Computed values

crystal  space group  theory  remark  result
K$_2$NaNb$_3$O$_9$  P3m1  PBEsol0  -  calculated VBM–CBM gap 4.45 eV
GaIn$_5$N$_6$  Pm  PET-OMat-S (machine-learned potential)  without LO-TO splitting  ω$_{max}$(Γ) 586 cm⁻¹